First-principles data

Calculations on TlBiCdCl6 (P-31c) with r2SCAN+rVV10 yield a calculated Eg^dir of 3.82 eV and a calculated E_gap with SO coupling of 2.73 eV.
Calculations on GaMg6Zn (#139) with r²SCAN yield an elastic stiffness constant C11 of 65.9 GPa, an elastic stiffness constant C12 of 22.8 GPa, an elastic stiffness constant C13 of 44.2 GPa, an elastic stiffness constant C33 of 53.9 GPa, an elastic stiffness constant C44 of 28.7 GPa and an elastic stiffness constant C66 of 28.7 GPa.
Calculations on C11H17N3O4S (#2) with r2SCAN+rVV10 yield a formation enthalpy of -0.3 eV per atom.
Calculations on AlGa4Y2Zn3 (#115) with r²SCAN yield an interband part of Im ε(ω) at a photon energy of 0.5 eV of 31, an interband part of Im ε(ω) at a photon energy of 0.75 eV of 42, an interband part of Im ε(ω) at a photon energy of 1 eV of 37, an interband part of Im ε(ω) at a photon energy of 1.25 eV of 30, an interband part of Im ε(ω) at a photon energy of 1.5 eV of 31 and an interband part of Im ε(ω) at a photon energy of 2 eV of 28.
With r2SCAN+U+rVV10, we obtain for Cl5FeK3 (#97) a calculated Eg^dir of 2.97 eV.
With r2SCAN+rVV10, we obtain for C10H9BrRu (#11) an E_above_hull of 219 meV/atom, a cohesive energy per atom of 5.01 eV per atom and a theoretical density of 2.42 g/cm^3.
Calculations on AcH2O6Pu (#2) with HSE yield a calculated energy band gap of 3.4 eV.
With r²SCAN, we obtain for La4Rh (#141) a relative change in magnetic moment per unit volumetric strain, (dM/M)/(dV/V) of 3.00 and a K of 33.3 GPa.
Calculations on Bi2Ti8V (#12) with r²SCAN yield a Ti 3d orbital occupancy per atom of 3.0, a Ti 3d-band center vs. EF (occupied states) of -1.30 eV, a V 3d orbital occupancy per atom of 4.0, a V 3d-band center vs. EF (occupied states) of -1.38 eV, a Bi 6s orbital occupancy per atom of 1.6 and a Bi 6s-band center vs. EF (occupied states) of -12.03 eV.
Calculations on Y(HSeO3)(SeO3)·2H2O (#19) with r2SCAN+rVV10 yield a Vzz(Y) of -2.37 ×10²¹ V/m² and an asymmetry parameter of the electric field gradient at Y of 0.43.
Calculations on GaRh2SiSr (#129) with r²SCAN yield a shortest Rh–Si distance of 2.42 angstrom, a shortest Rh–Ga distance of 2.55 angstrom and a shortest Sr–Rh distance of 3.18 angstrom.
With r²SCAN, we obtain for LaY2Ag2 (Cmcm) a volume-normalized absorption cross section of a small nanosphere in water (400–700 nm) of 25 μm²/μm³ and a volume-normalized absorption cross section of a small nanosphere in water (700–1350 nm) of 7.0 μm²/μm³.
Calculations on AuNi14Rh (#38) with r²SCAN yield a worst-axis ρ0λ of 11.9 ×10⁻¹⁶ Ω m² and a spin polarization P of the electric current of 49 %.
Calculations on Co2F8LiNi (#65) with r2SCAN+U yield a D(EF) of 0.52 per eV per atom.
Calculations on As3Co3NiS5 (#146) with r²SCAN (remark: metallic, and in good metals electrons carry most of the heat) yield a K/G of 1.50, a longitudinal wave velocity of 6.30 km/s, a transverse sound velocity of 3.74 km/s, an average sound speed v_avg of 4.15 km/s, a θ_Debye of 506 K and a glass limit of κ_lat of 1.3 W/m-K.
With r²SCAN, we obtain for Mn4PdTi5 (#123) a relative change in magnetic moment per unit volumetric strain, (dM/M)/(dV/V) of 5.36 and a K of 127 GPa.